Simulation summary

Formula	System	Functional	Remark	Surface energy [J m-2]
layered NbLiO2	(0001) surface, different surface termination	r2SCAN	may be polar	2.28